Computed values

[r2SCAN+U] CuGaCrO4 (#91): site moments (Cu) = -0.63 μB, site moments (Cr) = 2.39 μB
[DFT (r2SCAN)] K2Pu(BO3)2 (R-3m): site moments (Pu) = 3.56 μB
[DFT (r2SCAN)] CaFe2SiP (#107): site moments (Fe) = 2.57 μB, site moments (Si) = -0.09 μB
[DFT (r2SCAN)] Eu2Cu(SO4)2(OH)4 (#14): site moments (Eu) = 6.13 μB, site moments (Cu) = 0.42 μB
[DFT (r2SCAN)] FeIrTe4 (#14): site moments (Ir) = 0.07 μB, site moments (Fe) = 2.83 μB
[DFT (r2SCAN)] Ti6PtSn (#200): site moments (Ti) = 0.05 μB
[r2SCAN+rVV10] Rb3LaPu2Se6 (#12): site moments (Pu) = 4.84 μB
[DFT (r2SCAN)] La8RuAg2C (#2): site moments (Ru) = -0.04 μB
[DFT (r2SCAN)] TaCo2B3 (Pnma): site moments (Ta) = 0.05 μB
[DFT (r2SCAN)] Fe6Ga2Al (#12): site moments (Ga) = -0.10 μB, site moments (Al) = -0.12 μB
[r2SCAN+rVV10] C20H24CuN2O4 (#2): site moments (N) = 0.05 μB, site moments (Cu) = 0.65 μB
[DFT (r2SCAN)] Li2PuF8 (#12): site moments (Pu) = 1.98 μB
[r2SCAN+U+rVV10] Cs2VI4Br2 (#2): site moments (V) = 1.19 μB, site moments (Br) = -0.06 μB
[DFT (r2SCAN)] Fe2CoNi9 (#123): site moments (Fe) = 3.17 μB, site moments (Co) = 2.06 μB
[r2SCAN+U] K4MnF6 (#167): site moments (Mn) = 4.26 μB, site moments (F) = 0.03 μB
[DFT (r2SCAN)] ScHfCuZn (#216): site moments (Sc) = 0.22 μB, site moments (Hf) = 0.22 μB, site moments (Cu) = 0.06 μB
[DFT (r2SCAN)] Ta6PtSb (Pm-3): site moments (Ta) = 0.09 μB, site moments (Pt) = 0.12 μB
[DFT (r2SCAN)] Ni6RuPt (#123): site moments (Ru) = 1.65 μB, site moments (Pt) = 0.29 μB
[DFT (r2SCAN)] SrScGe (#129): site moments (Sr) = 0.08 μB, site moments (Sc) = 0.47 μB, site moments (Ge) = -0.05 μB
[DFT (r2SCAN)] Ni2CoAl (I4/mmm): site moments (Ni) = 0.37 μB, site moments (Co) = 1.65 μB, site moments (Al) = -0.06 μB
[DFT (r2SCAN)] Ba2CuSn2F14 (#15): site moments (Cu) = 0.74 μB
[DFT (r2SCAN)] Ta2MoCo (P4/mmm): site moments (Mo) = -0.10 μB, site moments (Co) = 1.53 μB
[r2SCAN+U] UTiF6 (Immm): site moments (U) = 2.44 μB, site moments (Ti) = 0.76 μB
[DFT (r2SCAN)] ScTa3Mn8 (#8): site moments (Sc) = -0.09 μB